3C-silicon carbide, (V_Si–N_C) defect complex, most stable geometry for each charge state / DFT-HSE06 (remark: the spin is unsure; not checked against measurements) / change in defect formation energy at -1.5% volumetric strain under hydrostatic deformation, charge state 0 11 meV / change in defect formation energy at +1.5% volumetric strain under hydrostatic deformation, charge state 0 -24 meV / ΔE_f at -2% biaxial strain in the (001) plane, lowest-energy defect orientation, q = 0 -57 meV / ΔE_f at +2% biaxial strain in the (001) plane, lowest-energy defect orientation, q = 0 -110 meV / formation enthalpy change of the defect in charge state 0 with uniaxial loading along [110] to -1% strain, preferred orientation -38 meV / formation enthalpy change of the defect in charge state 0 with uniaxial loading along [110] to +1% strain, preferred orientation -44 meV